First-principles data

According to r2SCAN+rVV10, a C atom (in C2F3O2; bonded to 3 F and C) of reacted CF3COOH (split into C2F3O2 (on Ti) and H (on N)) on clean TiN(100) (adsorbate coverage of 0.86 per nm²) (remark: other products may be lower) has a shortest C–F bond of 1.33 Å, a maximum bond distance r_max(C–F) of 1.35 Å, a d_C-C of 1.55 Å and a height relative to the topmost heavy atom of the surface before adsorption of 4.0 Å.